Simulation summary

Compound  Symmetry  Case  Functional  Longitudinal modulus used as AMSET input [GPa]
LaRbS₄  P4/nbm  temperature: 900, bands: hse06, carriers: holes, doping: 19  strained cells' stresses (r2SCAN)  65
GeO₃Ti  R-3  -  strained cells' stresses (r2SCAN+rVV10)  88
Zn3SeS2  Fdd2  -  strained cells' stresses (r2SCAN+rVV10)  121
ordered ZnSe₀.₂₅S₀.₇₅  Pmm2  temperature: 600, bands: hse06, carriers: holes, doping: 19  strained cells' stresses (r2SCAN+rVV10)  123
In2SbP  I-42d  -  strained cells' stresses (r2SCAN+rVV10)  94
HgBe2Te3  Cc  -  strained cells' stresses (r2SCAN)  91
ordered In₀.₈₇₅Ga₀.₁₂₅P  F-43m  -  strained cells' stresses (r2SCAN+rVV10)  120
Cu2CdSiTe2Se2  C2  temperature: 300, bands: hse06, carriers: holes, doping: 19  strained cells' stresses (r2SCAN)  93
P₂Se₆Sr₂  P2₁/c  -  strained cells' stresses (r2SCAN+rVV10)  55
CaBi2O4  C2/m  -  strained cells' stresses (r2SCAN+rVV10)  99
MgCdSeS  P3m1  -  strained cells' stresses (r2SCAN)  77
delafossite CuGaO2  R-3m  -  strained cells' stresses (r2SCAN+rVV10)  268